Computed values

1. LuNi2B2 in I4/mmm: DFT (r2SCAN) calculated bandgap energy 0.00 eV
2. xenotime thulium orthophosphate: hybrid DFT (HSE06) (remark: 4f levels left out) calculated bandgap energy 8.39 eV
3. KTaBr6 in F-43m: hybrid DFT (HSE06) calculated bandgap energy 2.72 eV
4. Cs2NaGaF6 in I-4: hybrid DFT (HSE06) calculated bandgap energy 7.61 eV
5. Li8Ag3O8 in Pmm2: DFT (PBE) calculated bandgap energy 0.00 eV
6. NaBa2InBi4 in Cm: DFT (r2SCAN) calculated bandgap energy 0.00 eV
7. Cr2Ga3 in P4/m: DFT (r2SCAN) calculated bandgap energy 0.00 eV
8. MgSiF6 (magnesium silicofluoride) in R-3: DD-r²SCANH calculated bandgap energy 14.99 eV
9. Rb9Mn2Te4Cl5 in I4/mmm: r²SCAN+rVV10 calculated bandgap energy 2.67 eV
10. Ba2Ga3GeH3 in P3m1: hybrid DFT (HSE06) calculated bandgap energy 0.00 eV
11. NiRuTaTe2 in Pnma: r²SCAN+rVV10 calculated bandgap energy 0.00 eV
12. RbAu (rubidium auride) in Pm-3m: hybrid DFT (HSE06) calculated bandgap energy 0.16 eV